- Ga2GeS [I-42d]: DFT (r2SCAN) one-dimensional r.m.s. amplitude of vibration of gallium atoms at 298 K 0.101 Å, one-dimensional r.m.s. amplitude of vibration of germanium atoms at 298 K 0.094 Å, one-dimensional r.m.s. amplitude of vibration of sulfur atoms at 298 K 0.090 Å